{"formula": "Y4ScAl5", "sg": "P4/mmm", "xc": "r²SCAN", "interband imaginary permittivity ε″ at 3 eV": 16, "interband imaginary permittivity ε″ at 5 eV": 4.4}
{"formula": "KReCl6", "sg": "F-43m", "xc": "r2SCAN+rVV10", "unscreened Drude plasma energy [eV]": 1.52, "energy of the lowest plasmon mode [eV]": 0.79, "optical transparency window width ΔE above the plasmon [eV]": 1.63, "αs (opaque sample) [%]": 84, "luminous transmittance T_lum for a 10 nm thin film [%]": 86, "mean ε2 over 800–2500 nm (interband only, no Drude term)": 0.07}
{"formula": "NpAuTlS3", "sg": "Cmcm, No. 63", "xc": "r²SCAN", "minimum Au–S interatomic distance [Å]": 2.33, "minimum Np–S interatomic distance [Å]": 2.69, "minimum Tl–S interatomic distance [Å]": 3.16}
{"formula": "RuSrF5", "sg": "C2/c, No. 15", "xc": "r²SCAN", "mh* along c [m_0]": 2.3}
{"formula": "BaCa2Sb2", "sg": "P-3m1", "xc": "r2SCAN+rVV10 shifted to the HSE06 gap", "calculated offset of the absorption onset above the band gap [eV]": 0.42, "energy at which direct absorption first reaches 10 per micrometre [eV]": 2.43, "coefficient of direct absorption for 589 nm light [per μm]": 0.00, "ideal solar cell efficiency η (thickness L = 0.5 μm, direct absorption) [%]": 14.8}
{"formula": "Y2GaAl", "sg": "Fm-3m", "xc": "r²SCAN", "number of 4d electrons per yttrium atom in filled states": 2.2, "band center ε_4d − EF of occupied Y states [eV]": -2.22, "number of 4s electrons per gallium atom in filled states": 1.2, "band center ε_4s − EF of occupied Ga states [eV]": -6.57, "number of 4p electrons per gallium atom in filled states": 2.2, "band center ε_4p − EF of occupied Ga states [eV]": -2.34}
{"formula": "TcSrCl6", "sg": "R-3, No. 148", "xc": "r2SCAN+rVV10", "m*_DOS (electrons) [m_0]": 6.0, "conduction band effective density of states Nc at 300 K [cm^-3]": 3.7e+20, "energy of the next same-spin conduction band above the lowest conduction band [eV]": 0.01, "mh* [m_0]": 5.1, "density of states effective mass of holes [m_0]": 5.1, "VB effective density of states at 300 K [cm^-3]": 2.9e+20}
{"formula": "SnAg2Sc", "sg": "Pmmn, No. 59", "xc": "r²SCAN", "number of 3d electrons per scandium atom in filled states": 1.9, "band center ε_3d − EF of occupied Sc states [eV]": -1.85, "number of 4d electrons per silver atom in filled states": 9.8, "band center ε_4d − EF of occupied Ag states [eV]": -5.21, "number of 5s electrons per tin atom in filled states": 1.5, "band center ε_5s − EF of occupied Sn states [eV]": -7.92}
{"formula": "NbLi4KO5", "sg": "P-1, No. 2", "xc": "r²SCAN", "m*_DOS (electrons) [m_0]": 12, "conduction band effective density of states Nc at 300 K [cm^-3]": 9.8e+20, "energy difference between the first and second conduction bands [eV]": 0.00, "mh* [m_0]": 3.5, "density of states effective mass of holes [m_0]": 7.7, "VB effective density of states at 300 K [cm^-3]": 5.3e+20}
{"formula": "NaI3O8", "sg": "P-4", "xc": "r²SCAN", "mean Bader atomic volume of sodium [Å3]": 9.1, "mean Bader atomic volume of iodine [Å3]": 16.2, "mean Bader atomic volume of oxygen [Å3]": 16.6}
{"formula": "YPdGe2", "sg": "Cmcm", "xc": "r²SCAN", "plasma frequency ωp [eV]": 4.70, "vF,rms [×10⁵ m/s]": 7.52, "resistivity–mean free path product (ρλ) [×10⁻¹⁶ Ω m²]": 17.5, "lowest free-carrier plasma energy [eV]": 2.90, "ħω_p (max) [eV]": 5.42, "resistivity × MFP along the best axis [×10⁻¹⁶ Ω m²]": 13.3}
{"formula": "Al2ZnCr", "sg": "P4/mmm, No. 123", "xc": "r²SCAN", "calculated E_gap [eV]": 0.00}
{"formula": "C6H16N6O10Zn", "sg": "C2/c, No. 15", "xc": "r2SCAN + spin-orbit coupling", "Eg (r2SCAN+SOC) [eV]": 3.86}
{"formula": "cesium carbonate (Cs2CO3)", "sg": "P63/mmc, No. 194", "xc": "HSE06", "calculated E_gap [eV]": 4.89}
{"formula": "Sn6V6Nb", "sg": "P6/mmm, No. 191", "xc": "r²SCAN", "mean Bader atomic volume of niobium [Å3]": 18.1, "mean Bader atomic volume of vanadium [Å3]": 12.4, "mean Bader atomic volume of tin [Å3]": 23.8}
{"formula": "C2H3AgN4", "sg": "C2/c, No. 15", "xc": "r2SCAN+rVV10", "Ag-site Vzz [×10²¹ V/m²]": 20.0, "Ag quadrupolar asymmetry parameter ηQ": 0.25}
{"formula": "C12H12CuN12", "sg": "C2/c, No. 15", "xc": "r2SCAN+rVV10", "hydrostatic pressure coefficient of the energy gap [meV/GPa]": -7.6, "calculated hydrostatic deformation potential of the gap (dE_g/dlnV) [eV]": 0.12, "calculated change in the smallest direct energy gap per unit volumetric strain [eV]": 0.10, "bulk modulus [GPa]": 16.0}
{"formula": "Ga2Pd4Sr3", "sg": "C2/m, No. 12", "xc": "r²SCAN", "cell volume per atom [Å^3/atom]": 23.2}
{"formula": "AlCa4N", "sg": "Cmcm, No. 63", "xc": "r2SCAN+rVV10", "minimum Ca–N interatomic distance [Å]": 2.30, "minimum Ca–Al interatomic distance [Å]": 3.29}
{"formula": "CdAuYb", "sg": "Pnma, No. 62", "xc": "r²SCAN", "bulk modulus [GPa]": 70}
{"formula": "Zn3Ti3N", "sg": "Fd-3m, No. 227", "xc": "r²SCAN", "formation energy per atom [eV atom⁻¹]": -0.81}
{"formula": "C20H32CoN6O12", "sg": "P-1, No. 2", "xc": "r2SCAN+rVV10", "calculated E_gap [eV]": 1.38}
{"formula": "samarium chromate(V) (SmCrO4)", "sg": "I4122, No. 98", "xc": "HSE06", "remark": "4f levels left out", "calculated direct gap Eg^dir [eV]": 2.28}
{"formula": "HfPt7Si2", "sg": "I4/mmm", "xc": "r²SCAN", "cell volume per atom [Å^3/atom]": 15.7}
{"formula": "TaScMg2N4", "sg": "P2/m, No. 10", "xc": "r²SCAN", "hydrostatic pressure coefficient of the energy gap [meV/GPa]": -7.3, "calculated hydrostatic deformation potential of the gap (dE_g/dlnV) [eV]": 1.46, "calculated change in the smallest direct energy gap per unit volumetric strain [eV]": 1.46, "bulk modulus [GPa]": 201}
{"formula": "In10CuAgS16", "sg": "P-4m2, No. 115", "xc": "r²SCAN", "r²SCAN energy gap without spin-orbit interaction [eV]": 0.22}
{"formula": "Cu2Ba2S3", "sg": "C2/m, No. 12", "xc": "r2SCAN+rVV10", "effective mass of holes at 8° to the a-axis [m_0]": 0.95, "b-axis hole effective mass [m_0]": 1.0, "hole effective mass at 8° from the normal to the ab plane [m_0]": 7.7}
{"formula": "KTP-type RbScAsO4F", "xc": "r2SCAN shifted to the HSE06 gap", "refractive index along the a axis at 589 nm": 1.65, "refractive index n along [010] at λ = 589 nm": 1.66, "index of refraction for c-polarized light (589 nm)": 1.64}
{"formula": "SnY6Te3Se2", "sg": "C2/m, No. 12", "xc": "r2SCAN+rVV10", "average net Bader charge per Y atom [e]": 1.67, "average net Bader charge per Sn atom [e]": -2.13, "average net Bader charge per Te atom [e]": -1.49, "average net Bader charge per Se atom [e]": -1.69}
{"formula": "UCrSe3", "sg": "Pnma, No. 62", "xc": "r²SCAN", "formation energy per atom [eV atom⁻¹]": -1.28}
{"formula": "yttrium monotelluride (YTe)", "sg": "P63/mmc, No. 194", "xc": "r2SCAN+rVV10", "optical absorption per unit volume of a small spherical particle in water between 400 and 700 nm [μm²/μm³]": 32, "optical absorption per unit volume of a small spherical particle in water between 700 and 1350 nm [μm²/μm³]": 8.0}
{"formula": "HgK2Rb2As2", "sg": "R-3m, No. 166", "xc": "r2SCAN+rVV10", "E(VB) − E(VB−1) [eV]": 0.02}